Simulation summary

compound  space group  system  theory  remark  segregation energy at the site closest to the fault plane (negative = bound) [eV]  segregation energy at the lowest-energy site near the fault (negative = bound) [eV]
Ta  Im-3m  Li on Ta's site at the coherent twin boundary on (112), after sliding sideways from the ideal structure  PBEsol on r2SCAN geometries  not checked against measurements; the reference site may not be converged  -0.097  -0.178